DFT results

## GaPd5Zr (space group P4/mmm, No. 123), -2% uniaxial strain along [001]
AM05 results
density of states within about 0.2 eV of the Fermi energy: 0.174 states/eV per atom